Within r²SCAN, Hf2CGe (space group R3m, No. 160) is found to have a ρλ figure of merit for basal-plane transport of 10.09 10⁻¹⁶ Ω m² and a product of resistivity and electron mean free path along the c direction of 17.46 10⁻¹⁶ Ω m².
Sc2AsSe (space group R-3m, No. 166) (keeping the Sc2AsS lattice) was studied in r²SCAN, where its ρλ figure of merit for basal-plane transport equals 13.25 10⁻¹⁶ Ω m² and its product of resistivity and electron mean free path along the c direction equals 15.19 10⁻¹⁶ Ω m².